compound	system	functional	remark	average bond length for the stretching mode [angstrom]
a-SiO2 (4.1 OH/nm²)	band of the Si-O stretch of OH bonded to Si (mixed with the bend of OH bonded to Si; motion of the slab's own bonds; the 2nd highest in wavenumber of 3 such; one mode per cell) at the reacting site after the step O-H* + SiMe3Cl → O-SiMe3* + HCl, 1.5 nm² cell	PBEsol	one small patch, and a learned potential made the glass; the product may have lower forms	1.603